{"formula": "Ru4Cu3Ag", "sg": "No. 166", "xc": "GGA-PBE", "volume [Å³ per atom]": 14}
{"formula": "ThFe2CSi", "sg": "No. 63", "xc": "MACE-MPA-0 (machine-learned potential)", "volume [Å³ per atom]": 14}
{"formula": "CoCu2", "sg": "No. 12", "xc": "MEAM (force field)", "volume [Å³ per atom]": 12}
{"formula": "Hf3W3Mo2N8", "sg": "No. 6", "xc": "LDA", "volume [Å³ per atom]": 10}
{"formula": "HfTiSi4", "sg": "No. 12", "xc": "GGA-PBE", "volume [Å³ per atom]": 15}
{"formula": "SnSi2GeO8", "sg": "No. 2", "xc": "r²SCAN", "volume [Å³ per atom]": 9}
{"formula": "Ba2TaSnO6", "sg": "No. 225", "xc": "MACE-MPA-0 (machine-learned potential)", "volume [Å³ per atom]": 15}
{"formula": "CsAsF6", "sg": "No. 148", "xc": "PET-MAD-S 1.6 (machine-learned potential)", "volume [Å³ per atom]": 17}